DFT results

When cristobalite-type boron arsenate (temperature: 300, mass of: B, mass: 88.9) is calculated with Boltzmann equation in r²SCAN, with B's mass set to 88.9, the share of κ_lat due to interband phonon tunnelling at 300 K (r2SCAN, Boltzmann equation, mass substitution on one element) is 0.28 %, the four-phonon contribution to the total scattering rate of heat-carrying phonons at 300 K with one element's mass modified (BTE, r2SCAN) is 9.4 %, the phonon mean free path at 50% cumulative lattice thermal conductivity at 300 K (BTE, r2SCAN, one element's mass changed) is 72.7 nm, the κL along a at 300 K (BTE, r2SCAN, one element's mass modified) is 36.04 W m⁻¹ K⁻¹, the b-axis lattice thermal conductivity at 300 K (BTE, r2SCAN) with the atomic mass of one element changed is 36.04 W m⁻¹ K⁻¹ and the κph ∥ c (300 K, phonon BTE, DFT-r2SCAN, modified mass for one element) is 30.71 W m⁻¹ K⁻¹. When monoclinic titanium monoxide is calculated with r²SCAN (remark: the magnetic order is undecided), the maximum magnetic moment on an individual atom is 0.23 μB, the μ_0M_s is 0.00 T, the magnitude of the spin polarization at the Fermi level is 0.00 % and the E(lowest non-FM order) − E(FM) is -3 meV per magnetic atom. We ran Boltzmann equation in r²SCAN on rhombohedral SrAl2O7B2 [#167] and found that its off-diagonal fraction κOD/κL at 300 K (BTE, r2SCAN) is 26.24 %, its anisotropy factor κ_lat(max)/κ_lat(min) at T = 300 K from the BTE with the r2SCAN meta-GGA is 1.32, its lattice contribution to the thermal conductivity along the least conducting axis at 300 K, calculated by solving the BTE with the r²SCAN functional is 1.79 W m⁻¹ K⁻¹, its mean phonon Γ/ω (r2SCAN, 300 K) is 4.6 % and its Tr(κL)/3 at 300 K from DFT (r2SCAN) and the Boltzmann transport equation is 2.18 W m⁻¹ K⁻¹. When Mg2TaN3 [Cmc21] is calculated with Boltzmann equation in r²SCAN, the off-diagonal fraction κOD/κL at 300 K (BTE, r2SCAN) is 0.45 %, the anisotropy factor κ_lat(max)/κ_lat(min) at T = 300 K from the BTE with the r2SCAN meta-GGA is 1.24, the smallest principal value of the lattice thermal conductivity tensor at 300 K calculated with the r²SCAN functional is 30.9 W m⁻¹ K⁻¹, the average phonon broadening relative to mode frequency at 300 K from the BTE with the r2SCAN functional is 0.58 % and the Tr(κL)/3 at 300 K from DFT (r2SCAN) and the Boltzmann transport equation is 33.95 W m⁻¹ K⁻¹. When Bi5Ir2O12 [C2/m] is calculated with r²SCAN+rVV10, the mass per unit volume is 9.89 g/cc, the energy above the lowest-energy combination of other phases is 52 meV atom⁻¹, the cohesive energy is 4.41 eV atom⁻¹ and the density of states at the Fermi energy is 0.23 per eV per atom. When rhombohedral Y2PS [#166] is calculated with r²SCAN, the mass per unit volume is 4.53 g/cc, the energy above the lowest-energy combination of other phases is -5 meV atom⁻¹, the cohesive energy is 5.79 eV atom⁻¹ and the density of states at the Fermi energy is 0.31 per eV per atom. We ran Boltzmann equation in r²SCAN, with Ca's mass set to 137.3 on rhombohedral CaTiB2O6 [#148] (temperature: 300, mass of: Ca, mass: 137.3) and found that its directionally averaged κL at 300 K from the r2SCAN phonon BTE with one element's mass altered is 6.86 W m⁻¹ K⁻¹, its maximum directional κL at 300 K from the r2SCAN phonon Boltzmann transport equation with one element's mass modified is 7.78 W m⁻¹ K⁻¹, its r2SCAN BTE phonon thermal conductivity κph in the direction of poorest heat conduction at 300 K, with one element assigned a different mass is 5.03 W m⁻¹ K⁻¹, its lattice thermal conductivity anisotropy κ_max/κ_min at 300 K with one element's mass changed (BTE, r2SCAN) is 1.55, its mean phonon thermal conductivity of the isotopically pure crystal at 300 K from the Boltzmann transport equation in r2SCAN, with the mass of one element altered is 7.00 W m⁻¹ K⁻¹ and its mean fractional linewidth ⟨Γ/ω⟩ at T = 300 K from the phonon BTE (r2SCAN, one element assigned a different mass) is 1.68 %. We ran PBEsol, with HSE06's band energies on rhombohedral ErCsS2 [#166] and found that its percentage of hole resistivity due to acoustic phonon scattering (rounded to the nearest 5%) is 0.00 %, its hole momentum relaxation time is 8 fs, its hole mobility parallel to the c axis of a uniaxial crystal is 4 cm2/V·s, its mobility of holes along the most favourable axis, computed using full matrix elements is 21 cm2/V·s, its absolute value of the Seebeck coefficient S at p = 10¹⁸ cm⁻³ (p-type, same model) is 520 μV K⁻¹ and its hole density-of-states effective mass (HSE06 bands) is 1.79 mₑ. When rhombohedral Y4N3 [#166] is calculated with r²SCAN, the λ × mean-squared phonon energy from r2SCAN (SOC correction included, if any) is 284 meV² and the r2SCAN logarithmically averaged phonon energy ħω_log, with the spin-orbit coupling correction if any is 30.4 meV. When tetragonal W3Ta4Ti [#123] (spin-orbit: if heavy) is calculated with the Boltzmann equation for a metal (on r²SCAN's electron-phonon coupling, with PBEsol's spin-orbit correction), the phonon contribution to the electrical resistivity at 300 K at the r2SCAN level, with any spin-orbit coupling (SOC) correction included is 20.83 μΩ cm, the phonon-limited resistivity along the most conductive direction at 300 K is 16.75 μΩ cm, the ratio of the resistivity along the least conductive direction to that along the most conductive is 2.42, the electronic mean free path ℓ at T = 300 K from r²SCAN, with any spin–orbit coupling correction included is 3.8 nm, the τ_Drude (300 K, r2SCAN, SOC-corrected where applicable) is 6.3 fs and the ρ(300 K) for 8 nm × 8 nm wire (r2SCAN, SOC-corrected where applicable) is 23.0 μΩ cm. We ran isotropic Eliashberg theory in r²SCAN on cubic ZnMg3N [#221] and found that its superconducting critical temperature Tc (isotropic Migdal–Eliashberg, r2SCAN, with any spin–orbit coupling correction) is 0.4 K. We ran r²SCAN on trigonal sodium hexahydroxogermanate (Na2Ge(OH)6) [#147] and found that its V/N is 8.9 Å^3/atom. When Ti3NbC4 [Pm-3m] is calculated with r²SCAN, the mass per unit volume is 5.66 g/cc, the energy above the lowest-energy combination of other phases is 2 meV atom⁻¹, the cohesive energy is 7.29 eV atom⁻¹ and the density of states at the Fermi energy is 0.23 per eV per atom. When B20 ruthenium monosilicide (temperature: 300, carriers: electrons, doping: 19) is calculated with r²SCAN, the effective phonon energy for polar optical scattering is 46 meV and the P-wave modulus (AMSET input) is 374 GPa. We ran HSE on rhombohedral ULu6O12 and found that its V/N is 13.4 Å^3/atom. We ran PBEsol, for the best-conducting or the mean polarisation on orthorhombic Hg13La3 [#38] (wavelength: 350, thickness: 10) and found that its lowest plasmon energy for the electric field along the most conductive direction or averaged over directions is 10.53 eV. We ran Meep, on r²SCAN+rVV10 on triclinic In6HgTe4 [#2] and found that its wire-grid polarisation extinction ratio for 193 nm light is 8.2 dB and its wire-grid polarizer transmittance at 193 nm is 26 %. We ran r²SCAN on cubic magnesium nitride (Mg3N2) [#206] and found that its lattice thermal conductivity along the a axis at 300 K from the Boltzmann transport equation with r2SCAN is 14.47 W m⁻¹ K⁻¹, its κ_lat,b (300 K, BTE, r2SCAN) is 14.47 W m⁻¹ K⁻¹, its κL along c at 300 K (r2SCAN-BTE) is 14.47 W m⁻¹ K⁻¹, its Λ50 at 300 K (phonon BTE, r2SCAN) is 68.6 nm, its Tr(κL)/3 of the isotopically pure material at 300 K (BTE, r2SCAN functional) is 14.93 W m⁻¹ K⁻¹ and its Γ_4ph/Γ_total of heat-carrying phonons at 300 K (r2SCAN, BTE) is 1.7 %. When monoclinic CuPr2Si [#11] is calculated with r²SCAN, the G is 27 GPa and the Young modulus is 70 GPa. When monoclinic CdMg2Se3 [#9] is calculated with AMSET without the carriers' screening of phonons (r²SCAN's bands fitted to HSE06's, with spin-orbit coupling), the relative contribution of polar optical phonons to electron scattering in the pure crystal at 900 K is 97 %, the thermoelectric power factor (PF) anisotropy ratio, best/worst axis, with electron doping optimised for the best axis (AMSET, T = 900 K) is 1.0, the peak n-type thermoelectric power factor S²σ at 900 K along the most favorable axis, from AMSET is 3.9 μW/(cm K²), the AMSET n-type conductivity at 900 K for n = 10¹⁹ cm⁻³ is 55 S/cm and the μe (n = 10¹⁹ cm⁻³, 900 K, AMSET) is 34 cm2/V·s. When orthorhombic HgMg3Li [#63] is calculated with the bands' velocities (r²SCAN, with PBEsol's spin-orbit correction), the ħω_p (r2SCAN, incl. any SOC correction) is 5.33 eV. We ran r²SCAN on orthorhombic Cd2AgBS4 [#31] and found that its mass per unit volume is 4.75 g/cc, its energy above the lowest-energy combination of other phases is 22 meV atom⁻¹ and its cohesive energy is 3.45 eV atom⁻¹. When monoclinic LaYO4 [#11] is calculated with r²SCAN0 (remark: without LO-TO splitting), the highest optical phonon frequency at Γ is 920 cm^-1. We ran r²SCAN+rVV10 on monoclinic InSbSe [#11] and found that its bulk modulus K is 29 GPa.